We ran PBE on the (010) monoclinic lithium silver cobalt oxide LiAgCo2O4 surface (space group No. 12) (7.1 Å thick film) (remark: doubtful: it includes the strain energy of another functional's geometry) and found that its surface formation energy is 1.32 J/m^2.
When the (11-20) surface of ferroelectric LiNbO3 (space group R3c) (5.1 Å film) is calculated with optB88-vdW (remark: doubtful: it includes the strain energy of another functional's geometry), the surface formation energy is 1.09 J/m^2.
When the (100) surface of LaMnFeGe2 (space group I-4m2) (6.2 Å film) is calculated with PBE, the surface formation energy is 1.42 J/m^2.
We ran LDA on the (10-11) rhombohedral scandium indium oxide ScInO3 surface (space group No. 148) (13.2 Å thick film) and found that its surface formation energy is 1.89 J/m^2.
We ran PBE on the (11-20) rhombohedral yttrium aluminum nitride Y3AlN4 surface (space group No. 166) (6.7 Å thick film) (remark: doubtful: it includes the strain energy of another functional's geometry) and found that its surface formation energy is 1.64 J/m^2.
When the (110) tetragonal intermetallic PtAu surface (space group No. 123) (12.1 Å thick film) is calculated with PBE, the surface formation energy is 1.33 J/m^2.
When the (11-20) trigonal Ge3SSeTe surface (space group No. 156) (7.9 Å thick film) is calculated with PBEsol, the surface formation energy is 0.29 J/m^2.
When the (001) monoclinic GeO2 surface (space group No. 12) (12.8 Å thick film) is calculated with PBE, the surface formation energy is 0.32 J/m^2.